Simulation summary

* RuNaF6 (R-3), iron replacing ruthenium, 1 in 4: DD-r2SCANH calculated gap between filled and empty levels 5.827 eV, net spin moment of the cell 12 μB, largest spin moment on one atom 3.336 μB
* MoPO4 (Cmcm): GGA-PBEsol (remark: not the ground state) calculated gap between filled and empty levels 0.000 eV
* chalcopyrite SnZnAs2 (I-42d), bismuth replacing tin, 1 in 8: r²SCAN calculated gap between filled and empty levels 0.000 eV
* In3GaN4 (P3m1), C substituting for N (site 2 of 4), 1 in 16: r²SCAN calculated gap between filled and empty levels 0.000 eV